Computed values

Formula	Case	Method	Remark	Quadrupole coupling C_Q of ¹⁷O [MHz]	Field-gradient asymmetry η
non-crystalline InGaZnO4	O atom (bonded to 1 In and 3 Zn; 3.77 Å from the defect) at an O vacancy (charge 0; the missing O was bonded to 1 In and 3 Zn; nearest metals Zn at 1.6 Å, Zn at 1.8 Å, In at 1.9 Å, Zn at 2.5 Å and Ga at 3.3 Å)	DFT-r2SCAN	such values missed their lab check; a learned potential made the glass	-2.37	0.75